DFT results

YIrSi3 [I4mm], (100) surface, 4.2 Å film; r²SCAN; surface energy σ 1.43 J/m^2
Pt2AuZn6 [C2/m], (001) surface, 15.7 Å film; HSE12s (remark: doubtful: it includes the strain energy of another functional's geometry); surface energy σ 1.07 J/m^2
hexagonal La₃CoAl₃Sn₂(101̄0) surface [P6̄2m], 12.8 Å slab; r²SCAN; surface energy σ 0.87 J/m^2
AuIn8 [I4/mmm], (110) surface, 13.9 Å film; HISS (remark: doubtful: it includes the strain energy of another functional's geometry); surface energy σ 0.34 J/m^2
tetragonal ZrV₂Ga₄(101) surface [I4/mmm], 4.0 Å slab; GGA-PBEsol; surface energy σ 1.65 J/m^2
trigonal CoAg₃Cu₂(112̄0) surface [P3m1], 4.1 Å slab; HSE (remark: doubtful: it includes the strain energy of another functional's geometry); surface energy σ 1.06 J/m^2
Pd2Au2Ag3 [C2/m], (110) surface, 7.3 Å film; PET-MAD-S 1.6 (machine-learned potential); surface energy σ 1.34 J/m^2
orthorhombic CoGe(001) surface [Pnma], 6.0 Å slab; LDA (remark: doubtful: it includes the strain energy of another functional's geometry); surface energy σ 2.16 J/m^2